Within DFT (r2SCAN), P at the Σ13 (431)[-111] symmetric tilt grain boundary in fcc Cu (one solute atom per 0.98 nm²) (remark: not checked against measurements) is found to have a free surface segregation energy E_seg (bulk Cu substitutional reference, as-cleaved solute site, exothermic negative) of -1.55 eV. interfacial Ir in the Cu(111)/Si3N4(0001) coincidence interface (beta polymorph of Si3N4) (one solute atom per 0.50 nm², matched at 9:1 surface cells, rotated by 0°, Si3N4 strained by -0.3% and -0.3%) was studied in DFT (r2SCAN) (remark: not checked against measurements; an idealized interface, with no sites tried inside the Si3N4; the conductor would break within itself first; the fracture surfaces are metastable), where its ΔE_seg^s, bulk Cu substitutional site → Cu fracture surface (negative if segregation is favored) equals 0.06 eV. Ge at the Cu/TaN coincidence phase boundary, (111) plane of Cu against the Ta-terminated (0001) plane of WC-type TaN (one solute atom per 0.66 nm², matched at 4:3 surface cells, rotated by 30°, TaN strained by -0.6% and -0.6%) was studied in DFT (r2SCAN) (remark: not checked against measurements; an idealized interface, with no sites tried inside the TaN; the host has moments that may be an artifact; the conductor would break within itself first), where its ΔE_seg^s, bulk Cu substitutional site → Cu fracture surface (negative if segregation is favored) equals -0.84 eV.